Computed values

## ordered W0.5Mo0.5Te2 (P-6m2, No. 187)
r2SCAN with spin-orbit coupling results
valence-band-edge spin splitting calculated with r²SCAN: 507 meV
CBM spin splitting (r2SCAN): 71 meV
valley splitting energy at the top of the valence band with the r2SCAN meta-GGA: 507 meV

## TlPb2S2F (P3m1)
r2SCAN with spin-orbit coupling results
valence-band-edge spin splitting calculated with r²SCAN: 23 meV
valence-band-edge Rashba constant calculated with r²SCAN: 0.60 eV Å
fraction of the valence-band-edge spin texture along a single axis (r2SCAN): 50 %
CBM spin splitting (r2SCAN): 29 meV
Rashba coupling strength α_R at the bottom of the conduction band in r2SCAN: 0.48 eV Å

## SrZnSiTe4 (I222, No. 23)
r2SCAN with spin-orbit coupling results
valence-band-edge spin splitting calculated with r²SCAN: 0.000 meV
valence-band-edge Rashba constant calculated with r²SCAN: 0.07 eV Å
fraction of the valence-band-edge spin texture along a single axis (r2SCAN): 59 %
overall uniaxial spin fraction at the valence band maximum in r²SCAN: 59 %
CBM spin splitting (r2SCAN): 3 meV

## BaSr4CaO6 (Pmmm)
r2SCAN with spin-orbit coupling results
valence-band-edge spin splitting calculated with r²SCAN: 0.000 meV
valence-band-edge Rashba constant calculated with r²SCAN: 0.00 eV Å
CBM spin splitting (r2SCAN): 0.000 meV
Rashba coupling strength α_R at the bottom of the conduction band in r2SCAN: 0.00 eV Å
valley splitting energy at the top of the valence band with the r2SCAN meta-GGA: 0.000 meV

## LiGe2As3 (Cc, No. 9)
r2SCAN with spin-orbit coupling results
valence-band-edge spin splitting calculated with r²SCAN: 20 meV
valence-band-edge Rashba constant calculated with r²SCAN: 0.43 eV Å
fraction of the valence-band-edge spin texture along a single axis (r2SCAN): 89 %
overall uniaxial spin fraction at the valence band maximum in r²SCAN: 88 %
CBM spin splitting (r2SCAN): 7 meV

## CsTl(NO3)2 (R3m)
r2SCAN with spin-orbit coupling results
valence-band-edge spin splitting calculated with r²SCAN: 0.000 meV
valence-band-edge Rashba constant calculated with r²SCAN: 0.00 eV Å
CBM spin splitting (r2SCAN): 16 meV
Rashba coupling strength α_R at the bottom of the conduction band in r2SCAN: 0.20 eV Å
single-axis share of the spin texture at the conduction band minimum in r²SCAN: 50 %

## LiBTe2 (I-42d, No. 122)
r2SCAN with spin-orbit coupling results
valence-band-edge spin splitting calculated with r²SCAN: 42 meV
valence-band-edge Rashba constant calculated with r²SCAN: 0.66 eV Å
fraction of the valence-band-edge spin texture along a single axis (r2SCAN): 50 %
overall uniaxial spin fraction at the valence band maximum in r²SCAN: 50 %
CBM spin splitting (r2SCAN): 0.000 meV

## PbInSeBr (R3m, No. 160)
r2SCAN with spin-orbit coupling results
valence-band-edge spin splitting calculated with r²SCAN: 0.000 meV
valence-band-edge Rashba constant calculated with r²SCAN: 0.18 eV Å
fraction of the valence-band-edge spin texture along a single axis (r2SCAN): 50 %
overall uniaxial spin fraction at the valence band maximum in r²SCAN: 50 %
CBM spin splitting (r2SCAN): 80 meV

## Os3GaSiP (P212121)
r2SCAN with spin-orbit coupling results
valence-band-edge spin splitting calculated with r²SCAN: 316 meV
CBM spin splitting (r2SCAN): 138 meV
Rashba coupling strength α_R at the bottom of the conduction band in r2SCAN: 0.85 eV Å
single-axis share of the spin texture at the conduction band minimum in r²SCAN: 100 %
overall uniaxial spin fraction at the conduction band minimum in r²SCAN: 100 %

## PtSnS (Pca21)
r2SCAN with spin-orbit coupling results
valence-band-edge spin splitting calculated with r²SCAN: 62 meV
CBM spin splitting (r2SCAN): 64 meV
valley splitting energy at the top of the valence band with the r2SCAN meta-GGA: 62 meV

## CaWO4 (calcium wolframate) (I4_1/a, No. 88)
r2SCAN with spin-orbit coupling results
valence-band-edge spin splitting calculated with r²SCAN: 0.000 meV
valence-band-edge Rashba constant calculated with r²SCAN: 0.00 eV Å
CBM spin splitting (r2SCAN): 0.000 meV
Rashba coupling strength α_R at the bottom of the conduction band in r2SCAN: 0.00 eV Å
valley splitting energy at the top of the valence band with the r2SCAN meta-GGA: 0.000 meV

## RbAgTe (P4/nmm, No. 129)
r2SCAN with spin-orbit coupling results
valence-band-edge spin splitting calculated with r²SCAN: 0.000 meV
valence-band-edge Rashba constant calculated with r²SCAN: 0.00 eV Å
CBM spin splitting (r2SCAN): 0.000 meV
Rashba coupling strength α_R at the bottom of the conduction band in r2SCAN: 0.00 eV Å
valley splitting energy at the top of the valence band with the r2SCAN meta-GGA: 0.000 meV

## CsRb3NaH5 (P4/nmm, No. 129)
r2SCAN with spin-orbit coupling results
valence-band-edge spin splitting calculated with r²SCAN: 0.000 meV
valence-band-edge Rashba constant calculated with r²SCAN: 0.00 eV Å
CBM spin splitting (r2SCAN): 0.000 meV
Rashba coupling strength α_R at the bottom of the conduction band in r2SCAN: 0.00 eV Å
valley splitting energy at the top of the valence band with the r2SCAN meta-GGA: 0.000 meV

## LaBiOS2 (P4/nmm)
r2SCAN with spin-orbit coupling results
valence-band-edge spin splitting calculated with r²SCAN: 0.000 meV
valence-band-edge Rashba constant calculated with r²SCAN: 0.00 eV Å
CBM spin splitting (r2SCAN): 0.000 meV
Rashba coupling strength α_R at the bottom of the conduction band in r2SCAN: 0.00 eV Å
valley splitting energy at the top of the valence band with the r2SCAN meta-GGA: 0.000 meV

## Ag2HgSI2 (Cmc2_1, No. 36)
r2SCAN with spin-orbit coupling results
valence-band-edge spin splitting calculated with r²SCAN: 17 meV
valence-band-edge Rashba constant calculated with r²SCAN: 0.18 eV Å
fraction of the valence-band-edge spin texture along a single axis (r2SCAN): 91 %
overall uniaxial spin fraction at the valence band maximum in r²SCAN: 90 %
CBM spin splitting (r2SCAN): 0.000 meV

## La4Bi2O6(SO4)Se2 (Pc, No. 7)
r2SCAN with spin-orbit coupling results
valence-band-edge spin splitting calculated with r²SCAN: 90 meV
valence-band-edge Rashba constant calculated with r²SCAN: 1.62 eV Å
fraction of the valence-band-edge spin texture along a single axis (r2SCAN): 94 %
overall uniaxial spin fraction at the valence band maximum in r²SCAN: 94 %
CBM spin splitting (r2SCAN): 123 meV

## TlAlTe2 (I4/mcm, No. 140)
r2SCAN with spin-orbit coupling results
valence-band-edge spin splitting calculated with r²SCAN: 0.000 meV
valence-band-edge Rashba constant calculated with r²SCAN: 0.00 eV Å
CBM spin splitting (r2SCAN): 0.000 meV
Rashba coupling strength α_R at the bottom of the conduction band in r2SCAN: 0.00 eV Å
valley splitting energy at the top of the valence band with the r2SCAN meta-GGA: 0.000 meV

## CaSi2H4I2 (C2/m, No. 12)
r2SCAN with spin-orbit coupling results
valence-band-edge spin splitting calculated with r²SCAN: 0.000 meV
valence-band-edge Rashba constant calculated with r²SCAN: 0.00 eV Å
CBM spin splitting (r2SCAN): 0.000 meV
Rashba coupling strength α_R at the bottom of the conduction band in r2SCAN: 0.00 eV Å
valley splitting energy at the top of the valence band with the r2SCAN meta-GGA: 0.000 meV

## Na2PtH6 (Fm-3m, No. 225)
r2SCAN with spin-orbit coupling results
valence-band-edge spin splitting calculated with r²SCAN: 0.000 meV
valence-band-edge Rashba constant calculated with r²SCAN: 0.00 eV Å
CBM spin splitting (r2SCAN): 0.000 meV
Rashba coupling strength α_R at the bottom of the conduction band in r2SCAN: 0.00 eV Å
valley splitting energy at the top of the valence band with the r2SCAN meta-GGA: 0.000 meV

## Li2LaSbTe4 (C2, No. 5)
r2SCAN with spin-orbit coupling results
valence-band-edge spin splitting calculated with r²SCAN: 161 meV
valence-band-edge Rashba constant calculated with r²SCAN: 1.25 eV Å
fraction of the valence-band-edge spin texture along a single axis (r2SCAN): 88 %
overall uniaxial spin fraction at the valence band maximum in r²SCAN: 87 %
CBM spin splitting (r2SCAN): 100 meV

## InSeI (indium selenide iodide) (Pnma, No. 62)
r2SCAN with spin-orbit coupling results
valence-band-edge spin splitting calculated with r²SCAN: 0.000 meV
valence-band-edge Rashba constant calculated with r²SCAN: 0.00 eV Å
CBM spin splitting (r2SCAN): 0.000 meV
Rashba coupling strength α_R at the bottom of the conduction band in r2SCAN: 0.00 eV Å
valley splitting energy at the top of the valence band with the r2SCAN meta-GGA: 0.000 meV

## TlCuThTe3 (Cmcm, No. 63)
r2SCAN with spin-orbit coupling results
valence-band-edge spin splitting calculated with r²SCAN: 0.000 meV
valence-band-edge Rashba constant calculated with r²SCAN: 0.00 eV Å
CBM spin splitting (r2SCAN): 0.000 meV
Rashba coupling strength α_R at the bottom of the conduction band in r2SCAN: 0.00 eV Å
valley splitting energy at the top of the valence band with the r2SCAN meta-GGA: 0.000 meV

## Te3S (P3_121, No. 152)
r2SCAN with spin-orbit coupling results
valence-band-edge spin splitting calculated with r²SCAN: 190 meV
CBM spin splitting (r2SCAN): 35 meV
Rashba coupling strength α_R at the bottom of the conduction band in r2SCAN: 0.29 eV Å
single-axis share of the spin texture at the conduction band minimum in r²SCAN: 76 %
overall uniaxial spin fraction at the conduction band minimum in r²SCAN: 41 %

## HgZn2F6 (P-31m, No. 162)
r2SCAN with spin-orbit coupling results
valence-band-edge spin splitting calculated with r²SCAN: 0.000 meV
valence-band-edge Rashba constant calculated with r²SCAN: 0.00 eV Å
CBM spin splitting (r2SCAN): 0.000 meV
Rashba coupling strength α_R at the bottom of the conduction band in r2SCAN: 0.00 eV Å
valley splitting energy at the top of the valence band with the r2SCAN meta-GGA: 0.000 meV